formula & system & theory & remark & result \\
\hline
non-crystalline Ga-Zn oxide of metal composition Ga:Zn = 1:5 & O atom (bonded to 1 Ga and 2 Zn; 3.12 Å from the defect) at interstitial H (charge -1; as a hydroxyl; nearest metals Zn at 2.5 Å, Zn at 2.6 Å, Zn at 2.7 Å, Zn at 3.0 Å and Zn at 3.0 Å) & r2SCAN meta-GGA & not checked against measurements; a learned potential made the glass; it may ionize in a larger cell; metals trap two of the electrons, and in HSE06 such forms are almost never as stable as charge +1; without the cell's charged background, about 0.2 eV higher per unit of positive charge; with the core hole its sign may differ & initial-state chemical shift of the O 1s binding energy from its mean in the defect-free film -0.31 eV; initial-state chemical shift of the O 1s XPS binding energy from the same atom's defect-free value -0.04 eV \\
In-Ga-Zn oxide (amorphous, 1:3:2 metal atomic ratio) & Zn atom (neighbours O at 1.92, 1.94 and 2.05 Å; nearest metal Ga at 2.70 Å; 2.34 Å from the defect) at an O vacancy (charge +1; the missing O was bonded to 1 In, 1 Ga and 1 Zn; nearest metals In at 2.3 Å, Zn at 2.3 Å, Ga at 2.6 Å, Zn at 3.2 Å and Ga at 3.6 Å) & r2SCAN meta-GGA & not checked against measurements; a learned potential made the glass; it may ionize in a larger cell; the isotropic part lacks core polarization; this form is never the stable one in HSE06 & ⁶⁷Zn Fermi contact coupling constant 192 MHz; ⁶⁷Zn HFC tensor principal value of least magnitude 185 MHz; principal ⁶⁷Zn HFCC (middle in magnitude) 186 MHz; ⁶⁷Zn hyperfine principal value (largest in magnitude) 203 MHz \\
isolated neutral Ni–Cs diatomic system & best candidate found for the electronic ground state & scalar-relativistic r²SCAN & - & energy of the next electron configuration found above the lowest at 2.2 Å separation 0.43 eV \\
bare Si(100), with buckled dimers (p(2×2)) & I atom (bonded to Si, and to Si of the surface) of intact adsorbed SiH2I2, coverage 0.85 per nm² & HSE06 ΔSCF on r²SCAN+rVV10 geometries & not checked against measurements; at best metastable, as a reacted form is lower & ΔEB(I 3d5/2) relative to Si-bonded I in SiH2I2 gas -0.62 eV \\